Simulation summary

r2SCAN+rVV10 predicts that an Al atom (bonded to Cl, and to O of the surface) of intact adsorbed AlCl on SiO2(101) (α-cristobalite, single SiOH: 4.9 nm⁻²) (areal coverage of 0.61 per square nanometer) (remark: at best metastable, as a reacted form is lower) has a bond length Al-Cl of 2.22 Å, a bond length Al-O (to the surface) of 2.09 Å and a height above the adsorbate-free surface's top heavy atom of 1.3 Å.